{"compound": "Si", "system": "carbon-antimony pair (C_Si–Sb_Si), charge -1, Cs but nearly C3v symmetry", "method": "PBEsol at r2SCAN's lattice", "average distance between the defect C and its 3 neighbouring Si atoms in a supercell of 64 lattice sites sampled at a single k-point [angstrom]": 1.913}